Relaxed structures from a DFT study of interstitial H near the interface of orthorhombic HfO2(100) on amorphous SiO2

They can include metastable forms and reference structures, such as a clean host or a free molecule. Learned potentials proposed many of the starting structures, and made any amorphous part.

A periodic cell (HHf50O174Si37, charge -1), relaxed in r2SCAN:
262
Lattice="11.2608 0 0 0.0512 11.2991 0 0 0 25.829" pbc="T T T"
O 11.158 10.23 0.018
O 6.706 1.079 0.119
O 2.86 6.022 0.167
O 4.918 7.652 0.222
O 9.271 1.91 0.294
O 0.331 6.767 0.32
O 7.226 8.849 0.267
O 4.854 4.151 0.406
O 2.442 10.927 0.382
Hf 2.4 1.847 0.941
Hf 9.069 4.119 0.948
Hf 1.082 4.958 0.955
Hf 3.538 9.312 1.109
Hf 11.25 8.584 1.177
Hf 6.806 10.7 1.249
Hf 5.871 2.796 1.338
Hf 4.611 5.878 1.288
Hf 10.425 0.615 1.43
Hf 8.193 7.386 1.4
O 8.758 10.703 1.729
O 4.225 1.591 1.764
O 10.86 3.684 1.831
O 6.55 6.187 1.861
O 1.846 8.418 1.888
O 0.952 1.09 2.44
O 7.668 3.318 2.402
O 2.014 3.399 2.412
O 5.321 10.047 2.389
O 9.896 7.899 2.542
O 8.854 5.588 2.562
O 4.145 7.879 2.647
O 6.465 1.016 2.697
O 3.214 5.565 2.66
O 10.997 10.192 2.662
O 0.719 6.096 2.938
O 5.288 3.988 3.017
O 7.484 8.62 2.99
O 3.019 10.661 3.003
O 9.767 1.615 3.104
Hf 4.602 0.512 3.596
Hf 0.264 2.84 3.606
Hf 7.03 5.095 3.635
Hf 2.414 7.293 3.617
Hf 9.245 9.654 3.709
Hf 7.919 1.806 4.003
Hf 3.416 4.056 4.011
Hf 10.264 6.274 4.011
Hf 5.636 8.552 3.959
Hf 1.263 10.833 3.974
O 3.464 1.956 4.421
O 10.286 4.21 4.499
O 5.794 6.486 4.466
O 1.243 8.743 4.492
O 8.058 11.047 4.498
O 0.501 1.283 5.005
O 7.261 3.551 5.033
O 9.522 8.071 5.036
O 5.038 10.31 4.995
O 2.727 5.803 5.112
O 1.659 3.538 5.192
O 8.427 5.8 5.19
O 3.922 8.041 5.239
O 10.675 10.333 5.241
O 6.142 1.288 5.262
O 9.112 2.006 5.744
O 4.642 4.239 5.708
O 0.159 6.502 5.716
O 6.912 8.778 5.672
O 2.448 11.034 5.705
Hf 2.29 1.794 6.26
Hf 9.054 4.064 6.279
Hf 4.548 6.318 6.273
Hf 0.066 8.594 6.261
Hf 6.819 10.852 6.258
Hf 10.318 0.622 6.602
Hf 5.831 2.853 6.634
Hf 8.075 7.391 6.586
Hf 3.628 9.631 6.602
Hf 1.348 5.111 6.653
O 4.121 1.694 7.109
O 10.88 3.952 7.145
O 6.386 6.191 7.1
O 1.903 8.489 7.119
O 8.645 10.748 7.124
O 0.838 1.117 7.57
O 9.862 7.91 7.615
O 5.389 10.184 7.6
O 7.603 3.407 7.686
O 3.142 5.63 7.682
O 8.728 5.647 7.809
O 4.255 7.927 7.841
O 11.008 10.167 7.808
O 6.509 1.135 7.894
O 1.962 3.381 7.873
O 0.754 6.227 8.346
O 7.495 8.503 8.321
O 9.736 1.714 8.399
O 5.229 3.907 8.395
O 3.063 10.73 8.366
Hf 4.736 0.623 8.917
Hf 0.171 2.858 8.925
Hf 6.911 5.16 8.904
Hf 2.497 7.4 8.878
Hf 9.182 9.694 8.86
Hf 10.145 6.364 9.164
Hf 1.225 10.789 9.151
Hf 7.887 1.892 9.332
Hf 3.406 4.022 9.303
Hf 5.682 8.638 9.283
O 5.642 6.517 9.678
O 1.224 8.743 9.661
O 3.42 1.944 9.757
O 10.238 4.292 9.798
O 8.207 11.183 9.878
O 0.622 1.214 10.084
O 2.69 5.817 10.245
O 9.541 8.119 10.2
O 5.179 10.406 10.164
O 10.67 10.326 10.341
O 7.257 3.662 10.377
O 8.353 5.923 10.381
O 6.132 1.413 10.531
O 3.871 8.138 10.537
O 1.59 3.536 10.583
O 6.943 8.868 10.95
O 4.567 4.248 11.036
O 11.205 6.509 10.995
O 9.102 2.148 11.138
O 2.339 10.861 11.204
Hf 2.254 1.616 11.45
Hf 4.42 6.329 11.444
Hf 0.092 8.598 11.417
Hf 8.958 4.215 11.496
Hf 6.685 10.932 11.643
Hf 9.999 0.391 11.672
Hf 1.211 5.264 11.824
Hf 8.175 7.511 11.823
O 6.336 6.317 12.15
Hf 5.754 2.919 12.155
O 1.768 8.091 12.238
O 4.056 1.612 12.33
Hf 3.314 9.381 12.34
O 10.835 3.929 12.452
O 8.485 10.917 12.48
O 0.36 1.436 12.598
O 2.979 5.761 12.86
O 9.834 8.138 12.86
O 10.997 10.243 12.933
O 5.066 10.415 12.919
O 8.748 5.753 12.97
O 6.241 1.165 13.143
O 1.963 3.221 13.237
O 7.445 3.748 13.202
O 4.58 7.687 13.187
Si 0.336 2.844 13.365
O 7.25 8.225 13.538
Si 6.071 7.171 13.572
Si 4.708 0.599 13.706
O 4.639 3.598 13.745
O 0.735 5.799 13.746
H 3.284 0.358 14.009
Si 10.271 9.235 13.994
Si 7.783 5.085 14.126
O 2.614 9.657 14.168
Si 2.2 6.055 14.334
Si 3.196 3.513 14.412
O 6.465 5.961 14.616
O 11.043 2.695 14.827
O 0.22 8.623 14.865
O 9.137 9.609 15.093
O 2.753 4.827 15.223
Si 1.79 8.804 15.223
O 2.443 7.326 15.276
O 5.06 0.877 15.384
O 2.934 2.31 15.467
O 8.676 4.959 15.476
O 0.364 0.292 15.944
Si 11.047 1.78 16.152
Si 4.23 1.875 16.344
O 9.444 7.355 16.419
O 9.485 1.621 16.54
O 5.002 3.307 16.61
Si 9.144 8.947 16.586
Si 9.379 5.767 16.699
O 1.734 9.473 16.719
O 10.793 5.03 17.02
Si 0.526 10.465 17.128
O 0.579 2.637 17.273
O 7.481 3.146 17.291
O 7.723 9.145 17.396
O 10.363 9.692 17.38
Si 8.673 2.21 17.798
Si 6.04 3.665 17.778
O 3.789 1.398 17.855
Si 11.074 3.818 18.074
O 8.645 5.587 18.12
O 6.106 5.229 18.216
O 0.805 0.016 18.473
O 8.051 0.973 18.615
O 9.723 3.105 18.663
Si 7.055 8.923 18.879
Si 7.375 5.848 19.046
O 5.628 2.789 19.079
O 5.437 9.022 19.161
Si 4.323 1.868 19.323
O 0.699 4.319 19.303
O 7.368 7.419 19.345
O 1.274 6.895 19.668
Si 8.406 0.127 19.935
O 7.741 9.988 19.881
Si 0.316 10.945 19.948
O 4.779 0.561 20.138
O 0.539 9.365 20.055
O 10.028 11.256 20.085
Si 1.171 5.426 20.345
O 3.341 2.672 20.363
O 3.069 8.726 20.41
O 7.517 5.095 20.466
Si 1.534 8.228 20.555
Si 4.678 8.773 20.592
O 2.637 5.103 20.909
O 1.004 0.475 21.103
O 7.939 0.972 21.205
O 5.095 4.415 21.186
O 5.181 7.42 21.333
Si 3.594 3.92 21.402
O 0.184 5.504 21.634
Si 4.709 0.18 21.711
Si 6.59 4.65 21.709
O 5.071 9.906 21.687
O 1.053 7.929 22.078
O 3.272 0.441 22.336
O 7.194 3.287 22.303
Si 7.229 1.69 22.424
Si 1.703 0.683 22.528
O 5.753 1.056 22.581
Si 0.443 6.603 22.806
O 6.493 5.791 22.859
Si 5.446 7.029 22.886
O 3.408 3.679 23.003
O 1.412 2.163 23.119
O 4.063 6.697 23.635
O 1.239 10.904 23.635
O 10.341 6.75 23.652
O 6.148 8.24 23.728
O 8.118 1.407 23.754
O 1.602 6.2 23.841
Si 2.534 2.863 24.106
Si 2.799 6.962 24.65
O 3.323 1.742 24.937
O 2.623 8.489 25.144
Si 7.91 1.924 25.247
Si 10.136 6.431 25.246
Si 5.848 8.69 25.233
Si 1.145 11.075 25.224
O 1.883 3.587 25.463
O 10.631 4.781 25.495
O 7.412 3.424 25.596
O 5.179 10.115 25.614
O 0.584 1.244 25.742
O 8.59 5.889 25.792
O 9.637 7.983 25.825

A periodic cell (HHf50O174Si37, charge +1), relaxed in HSE06:
262
Lattice="11.2608 0 0 0.0512 11.2991 0 0 0 25.829" pbc="T T T"
O 9.633 7.974 0.019
O 11.152 10.23 0.053
O 6.704 1.083 0.163
O 2.858 6.019 0.159
O 4.925 7.656 0.227
O 9.263 1.909 0.302
O 0.328 6.767 0.327
O 7.228 8.851 0.281
O 4.857 4.149 0.439
O 2.436 10.925 0.397
Hf 2.394 1.839 0.95
Hf 9.069 4.115 0.955
Hf 1.079 4.962 0.956
Hf 3.535 9.296 1.085
Hf 11.242 8.574 1.193
Hf 4.606 5.884 1.281
Hf 6.796 10.691 1.267
Hf 10.414 0.612 1.44
Hf 5.873 2.795 1.362
Hf 8.184 7.381 1.408
O 4.214 1.606 1.802
O 8.746 10.71 1.769
O 10.859 3.703 1.857
O 6.54 6.191 1.888
O 1.843 8.433 1.904
O 7.664 3.326 2.43
O 2.008 3.393 2.447
O 5.311 10.06 2.417
O 0.933 1.094 2.459
O 8.846 5.593 2.584
O 9.878 7.907 2.56
O 6.457 1.019 2.736
O 3.21 5.569 2.658
O 4.145 7.885 2.651
O 10.987 10.193 2.681
O 0.715 6.123 2.95
O 7.473 8.636 3.004
O 3.012 10.686 3.035
O 9.761 1.626 3.123
O 5.29 3.991 3.05
Hf 4.585 0.513 3.603
Hf 0.255 2.838 3.61
Hf 7.023 5.096 3.641
Hf 2.408 7.298 3.606
Hf 9.229 9.663 3.707
Hf 7.914 1.812 4.02
Hf 3.417 4.057 4.008
Hf 10.259 6.28 4.01
Hf 5.625 8.56 3.964
Hf 1.254 10.837 3.978
O 3.488 1.965 4.483
O 10.303 4.228 4.532
O 5.799 6.504 4.49
O 1.246 8.753 4.51
O 8.068 11.061 4.547
O 0.509 1.285 5.027
O 5.044 10.323 5.037
O 7.273 3.561 5.062
O 2.738 5.803 5.109
O 9.528 8.078 5.053
O 1.669 3.534 5.221
O 8.431 5.811 5.207
O 6.156 1.299 5.325
O 3.923 8.054 5.251
O 10.667 10.342 5.257
O 4.652 4.251 5.728
O 0.168 6.516 5.727
O 6.916 8.799 5.696
O 2.451 11.046 5.726
O 9.125 2.029 5.765
Hf 0.066 8.6 6.247
Hf 2.294 1.79 6.264
Hf 9.066 4.076 6.276
Hf 4.554 6.319 6.257
Hf 6.826 10.854 6.271
Hf 10.316 0.632 6.596
Hf 1.35 5.111 6.633
Hf 8.086 7.401 6.579
Hf 3.636 9.642 6.604
Hf 5.832 2.872 6.654
O 6.397 6.215 7.115
O 1.903 8.534 7.135
O 4.106 1.746 7.215
O 10.89 3.963 7.175
O 8.633 10.802 7.186
O 0.82 1.139 7.587
O 9.858 7.939 7.637
O 7.606 3.433 7.713
O 3.133 5.642 7.67
O 5.397 10.208 7.677
O 8.751 5.671 7.824
O 4.254 7.948 7.848
O 10.989 10.177 7.811
O 1.978 3.381 7.92
O 6.49 1.16 7.966
O 0.761 6.248 8.335
O 7.504 8.535 8.338
O 9.738 1.746 8.434
O 5.242 3.962 8.42
O 3.067 10.79 8.363
Hf 2.474 7.396 8.833
Hf 4.714 0.636 8.943
Hf 0.173 2.884 8.923
Hf 6.927 5.203 8.881
Hf 9.196 9.704 8.865
Hf 1.213 10.803 9.118
Hf 10.171 6.412 9.171
Hf 7.898 1.918 9.329
Hf 3.416 4.031 9.309
Hf 5.689 8.674 9.26
O 5.684 6.596 9.672
O 1.232 8.75 9.668
O 10.3 4.355 9.843
O 3.543 1.968 9.998
O 8.244 11.216 9.975
O 0.64 1.236 10.093
O 2.733 5.815 10.225
O 9.571 8.147 10.225
O 5.054 10.415 10.309
O 7.275 3.704 10.391
O 8.387 5.957 10.377
O 10.68 10.352 10.362
O 3.862 8.166 10.503
O 6.166 1.438 10.601
O 1.609 3.533 10.605
O 6.962 8.94 10.943
O 4.646 4.302 11.034
O 0.056 6.59 11.003
O 9.107 2.21 11.149
O 2.284 10.855 11.059
Hf 4.464 6.366 11.404
Hf 0.154 8.665 11.438
Hf 2.162 1.583 11.475
Hf 9.004 4.269 11.481
Hf 9.936 0.422 11.67
Hf 6.718 10.931 11.655
Hf 1.23 5.249 11.815
Hf 8.205 7.543 11.807
Hf 5.899 3.052 12.068
O 6.37 6.345 12.133
Hf 3.456 9.5 12.062
O 1.87 8.381 12.336
O 10.815 3.997 12.504
O 0.29 1.49 12.591
O 8.427 11.065 12.596
O 3.001 5.827 12.777
O 9.863 8.181 12.848
O 3.379 0.939 13.005
O 8.759 5.801 12.963
O 10.95 10.316 12.958
O 6.045 1.266 13.088
O 4.612 7.741 13.106
O 5.128 10.358 13.079
O 1.89 3.293 13.246
O 7.444 3.807 13.199
Si 0.28 2.878 13.395
O 4.513 3.388 13.535
Si 6.087 7.224 13.536
O 7.273 8.265 13.506
O 0.811 5.881 13.735
Si 4.762 0.528 13.76
Si 10.26 9.269 14
Si 7.793 5.156 14.122
Si 2.292 6.136 14.263
O 2.611 9.951 14.292
Si 3.16 3.517 14.36
H 2.301 10.86 14.393
O 6.455 6.011 14.585
O 10.995 2.671 14.847
O 0.255 8.675 14.829
O 2.912 4.914 15.125
O 2.573 7.474 15.121
O 9.134 9.597 15.106
Si 1.786 8.863 15.25
O 4.724 0.681 15.386
O 2.842 2.368 15.46
O 8.665 4.993 15.464
O 0.41 0.294 15.964
Si 11.036 1.769 16.183
Si 4.085 1.847 16.357
O 9.452 7.359 16.438
O 5.036 3.161 16.506
O 9.492 1.546 16.583
Si 9.126 8.942 16.605
Si 9.366 5.772 16.713
O 1.718 9.475 16.751
O 10.769 5.025 17.031
Si 0.504 10.474 17.173
O 0.559 2.65 17.28
O 7.47 3.059 17.275
O 7.703 9.148 17.39
O 10.352 9.695 17.376
Si 6.02 3.579 17.723
Si 8.667 2.157 17.829
O 3.654 1.404 17.856
Si 11.045 3.818 18.093
O 6.072 5.149 18.125
O 8.599 5.56 18.1
O 0.758 0.04 18.499
O 8.047 0.936 18.661
O 9.7 3.09 18.663
Si 7.014 8.904 18.868
O 5.54 2.747 19.016
Si 7.302 5.803 18.993
O 5.405 9.044 19.16
Si 4.231 1.859 19.327
O 0.663 4.318 19.32
O 7.267 7.374 19.26
O 1.255 6.883 19.667
O 7.735 9.93 19.883
Si 8.387 0.072 19.975
O 0.551 9.355 20.013
Si 0.294 10.928 19.98
O 4.686 0.552 20.127
O 10.005 11.202 20.128
O 3.275 2.676 20.362
O 7.439 5.07 20.415
Si 1.146 5.424 20.359
O 3.055 8.701 20.415
Si 1.52 8.215 20.55
Si 4.658 8.778 20.597
O 2.615 5.102 20.91
O 0.976 0.451 21.135
O 7.914 0.905 21.244
O 5.063 4.36 21.198
O 5.181 7.436 21.337
Si 3.551 3.91 21.412
O 0.167 5.508 21.648
Si 4.664 0.186 21.709
Si 6.56 4.627 21.692
O 5.041 9.918 21.686
O 1.008 7.942 22.065
O 7.201 3.274 22.268
O 3.24 0.442 22.361
Si 7.202 1.68 22.425
Si 1.673 0.667 22.558
O 5.711 1.08 22.55
O 6.476 5.776 22.832
Si 0.422 6.617 22.808
Si 5.449 7.03 22.882
O 3.349 3.671 23.007
O 1.372 2.139 23.155
O 4.069 6.708 23.641
O 10.329 6.749 23.669
O 6.16 8.228 23.735
O 1.221 10.884 23.663
O 8.065 1.407 23.772
O 1.595 6.235 23.834
Si 2.499 2.851 24.119
Si 2.802 6.964 24.644
O 3.303 1.745 24.955
O 2.635 8.486 25.16
Si 5.859 8.687 25.233
Si 1.134 11.069 25.246
Si 7.895 1.924 25.263
Si 10.132 6.43 25.258
O 1.864 3.576 25.486
O 10.626 4.785 25.517
O 7.405 3.42 25.628
O 5.19 10.108 25.631
O 0.576 1.235 25.77
O 8.59 5.886 25.816

A periodic cell (HHf50O174Si37, net moment 1 μB), relaxed in HSE06:
262
Lattice="11.2608 0 0 0.0512 11.2991 0 0 0 25.829" pbc="T T T"
O 9.644 7.972 0.002
O 11.162 10.222 0.032
O 6.717 1.079 0.138
O 2.871 6.011 0.148
O 4.935 7.648 0.217
O 9.276 1.915 0.3
O 0.342 6.767 0.312
O 7.237 8.849 0.263
O 4.872 4.153 0.409
O 2.443 10.919 0.376
Hf 2.396 1.833 0.943
Hf 9.076 4.118 0.948
Hf 1.091 4.963 0.958
Hf 3.544 9.297 1.083
Hf 11.249 8.572 1.183
Hf 5.877 2.796 1.341
Hf 4.615 5.876 1.28
Hf 6.805 10.69 1.252
Hf 10.422 0.607 1.428
Hf 8.192 7.38 1.394
O 8.755 10.708 1.744
O 4.223 1.605 1.775
O 10.864 3.707 1.846
O 6.55 6.192 1.87
O 1.851 8.429 1.887
O 0.94 1.09 2.442
O 7.665 3.324 2.41
O 2.009 3.389 2.425
O 5.314 10.053 2.392
O 9.884 7.904 2.545
O 3.197 5.565 2.638
O 8.849 5.592 2.568
O 4.148 7.877 2.638
O 6.462 1.015 2.708
O 10.992 10.189 2.666
O 0.714 6.123 2.935
O 5.286 4.007 3.014
O 7.479 8.638 2.98
O 3.017 10.681 3.007
O 9.768 1.623 3.103
Hf 4.593 0.511 3.588
Hf 0.257 2.836 3.602
Hf 7.027 5.096 3.63
Hf 2.411 7.295 3.601
Hf 9.237 9.656 3.701
Hf 7.92 1.807 4.004
Hf 3.414 4.057 3.996
Hf 10.26 6.278 4.005
Hf 5.633 8.555 3.951
Hf 1.262 10.831 3.967
O 3.481 1.965 4.438
O 10.301 4.223 4.512
O 5.802 6.499 4.47
O 1.249 8.75 4.494
O 8.072 11.056 4.517
O 0.511 1.28 5.007
O 7.272 3.555 5.036
O 9.529 8.075 5.038
O 5.047 10.315 5.003
O 2.735 5.801 5.095
O 1.666 3.535 5.197
O 8.432 5.806 5.192
O 3.928 8.045 5.233
O 10.675 10.336 5.243
O 6.16 1.292 5.283
O 9.128 2.019 5.745
O 4.653 4.249 5.698
O 0.165 6.515 5.71
O 6.924 8.792 5.669
O 2.457 11.043 5.7
Hf 2.295 1.79 6.248
Hf 0.067 8.597 6.249
Hf 9.062 4.069 6.27
Hf 4.551 6.315 6.253
Hf 6.827 10.851 6.253
Hf 10.324 0.626 6.593
Hf 5.831 2.862 6.63
Hf 1.342 5.111 6.631
Hf 8.082 7.397 6.576
Hf 3.633 9.633 6.587
O 4.121 1.718 7.128
O 6.393 6.214 7.097
O 1.904 8.512 7.115
O 10.881 3.963 7.16
O 8.643 10.783 7.153
O 0.833 1.132 7.571
O 9.859 7.931 7.622
O 5.395 10.191 7.618
O 7.606 3.418 7.685
O 3.129 5.642 7.66
O 8.734 5.663 7.811
O 4.252 7.941 7.836
O 11.01 10.179 7.807
O 6.497 1.149 7.922
O 1.96 3.389 7.882
O 0.752 6.249 8.325
O 7.504 8.533 8.32
O 3.068 10.753 8.342
O 9.746 1.725 8.418
O 5.232 3.951 8.379
Hf 2.476 7.407 8.842
Hf 4.717 0.622 8.906
Hf 0.178 2.868 8.928
Hf 6.914 5.181 8.878
Hf 9.199 9.702 8.851
Hf 1.236 10.816 9.138
Hf 10.157 6.377 9.165
Hf 7.894 1.9 9.318
Hf 3.398 4.031 9.279
Hf 5.688 8.66 9.253
O 5.676 6.576 9.66
O 1.237 8.767 9.668
O 3.478 1.958 9.791
O 10.274 4.325 9.821
O 8.224 11.193 9.934
O 0.695 1.245 10.088
O 2.701 5.83 10.217
O 9.554 8.136 10.21
O 5.14 10.411 10.217
O 10.681 10.358 10.342
O 7.258 3.672 10.351
O 8.37 5.933 10.377
O 3.863 8.16 10.507
O 6.147 1.414 10.57
O 1.624 3.542 10.601
O 4.609 4.321 10.987
O 11.266 6.553 10.984
O 6.959 8.91 10.952
O 9.114 2.183 11.116
O 2.399 10.881 11.128
Hf 4.436 6.363 11.394
Hf 0.099 8.631 11.408
Hf 2.282 1.621 11.486
Hf 8.956 4.229 11.487
Hf 6.699 10.914 11.627
Hf 9.961 0.417 11.668
Hf 1.219 5.25 11.812
Hf 8.185 7.513 11.817
Hf 5.73 2.986 12.027
O 6.346 6.338 12.124
Hf 3.366 9.401 12.215
O 1.796 8.229 12.281
O 10.814 3.96 12.472
O 0.329 1.459 12.581
O 8.421 11.071 12.556
O 2.997 5.785 12.796
O 9.845 8.145 12.856
O 10.939 10.274 12.918
O 8.728 5.759 12.964
O 6.008 1.232 13.112
O 4.59 7.711 13.125
O 5.12 10.34 13.08
O 7.403 3.76 13.174
O 1.905 3.253 13.27
O 3.246 0.827 13.367
Si 0.288 2.85 13.372
Si 6.068 7.186 13.541
O 7.254 8.227 13.527
O 4.522 3.4 13.636
O 0.787 5.839 13.731
H 2.682 0.139 13.844
Si 4.821 0.456 13.869
Si 10.28 9.239 13.992
Si 7.748 5.09 14.104
O 2.649 9.873 14.137
Si 2.262 6.11 14.277
Si 3.147 3.504 14.413
O 6.42 5.961 14.577
O 10.975 2.663 14.822
O 0.281 8.681 14.815
O 2.541 7.439 15.129
Si 1.85 8.903 15.144
O 9.154 9.585 15.1
O 2.848 4.891 15.169
O 4.811 0.667 15.486
O 2.86 2.354 15.527
O 8.627 4.964 15.458
O 0.363 0.294 15.942
Si 11.01 1.765 16.159
Si 4.11 1.844 16.407
O 9.457 7.335 16.411
O 9.463 1.569 16.573
O 5.033 3.178 16.562
Si 9.17 8.923 16.594
Si 9.351 5.75 16.684
O 1.79 9.517 16.661
O 10.753 5.001 17.006
Si 0.554 10.457 17.117
O 0.542 2.632 17.266
O 7.468 3.088 17.308
O 7.755 9.137 17.405
O 10.412 9.652 17.36
Si 8.662 2.17 17.835
Si 6.022 3.603 17.763
O 3.684 1.397 17.907
Si 11.043 3.809 18.076
O 8.603 5.564 18.09
O 6.072 5.175 18.163
O 0.877 11.297 18.463
O 8.038 0.947 18.663
O 9.705 3.087 18.674
Si 7.063 8.903 18.879
Si 7.326 5.811 19.007
O 5.561 2.767 19.063
O 5.451 9.043 19.166
O 0.673 4.321 19.293
O 7.315 7.379 19.298
Si 4.265 1.859 19.364
O 1.269 6.883 19.654
O 7.782 9.934 19.893
Si 0.337 10.928 19.941
Si 8.425 0.083 19.964
O 0.558 9.352 20.032
O 10.051 11.243 20.067
O 4.739 0.554 20.156
Si 1.156 5.421 20.338
O 3.298 2.663 20.4
O 7.465 5.062 20.424
O 3.078 8.694 20.392
Si 1.541 8.211 20.541
Si 4.682 8.767 20.589
O 2.622 5.094 20.894
O 1.021 0.448 21.103
O 7.967 0.902 21.249
O 5.071 4.38 21.21
O 5.196 7.421 21.328
Si 3.562 3.918 21.424
O 0.178 5.505 21.631
Si 4.695 0.168 21.729
Si 6.576 4.622 21.695
O 5.051 9.896 21.692
O 1.045 7.927 22.058
O 7.199 3.258 22.263
O 3.268 0.436 22.369
Si 7.236 1.665 22.427
Si 1.696 0.665 22.538
O 5.758 1.038 22.575
O 6.5 5.773 22.834
Si 0.443 6.606 22.797
Si 5.463 7.02 22.876
O 3.357 3.688 23.018
O 1.392 2.139 23.13
O 4.082 6.695 23.628
O 1.227 10.887 23.641
O 10.348 6.745 23.655
O 6.168 8.222 23.726
O 8.112 1.411 23.767
O 1.612 6.218 23.824
Si 2.503 2.852 24.115
Si 2.816 6.955 24.636
O 3.307 1.742 24.943
O 2.649 8.478 25.142
Si 10.146 6.427 25.246
Si 5.864 8.681 25.225
Si 1.142 11.065 25.227
Si 7.913 1.925 25.257
O 1.865 3.571 25.479
O 10.637 4.785 25.508
O 7.417 3.42 25.609
O 5.196 10.103 25.613
O 0.581 1.229 25.749
O 8.601 5.886 25.798
